silicon carbide (SiC) (No. 186), C_Si at a 90° Si-core Shockley partial on the (0001) basal plane, 4H polytype, Burgers vector 1/3⟨1-100⟩, line along ⟨11-20⟩, glide plane (0001), core structure: glide set, with the double-period reconstruction, one defect per 12.3 Å of line by r2SCAN meta-GGA → d_NN(C), bulk, q = 0 1.67 angstrom, q_Löwdin(C), bulk, defect charge 0 0.11 e, relaxation volume in the bulk, charge state 0 -9.8 Å^3